Calculated properties

| Compound | Space group | Functional | Remark | ΔH_f [eV per atom] |
|---|---|---|---|---|
| WC2 | R-3m | r2SCAN+SOC | - | 1.2 |
| CuBiTe | Pmn21 | r2SCAN+rVV10 | - | 0.0 |
| rhombohedral Al₄Ga₃InAs₈ | R3m | DFT-PBEsol | - | -0.3 |
| orthorhombic AlZn₂Ca₂ | Immm | MS2 | doubtful: it includes the strain energy of another functional's geometry | -0.3 |